Computed values

Q: What does r²SCAN+SOC give for tetragonal W5RuPt4 [P4/mmm, No. 123] (remark: doubtful: it includes the strain energy of another functional's geometry)?
A: The energy of formation is -0.12 eV/atom.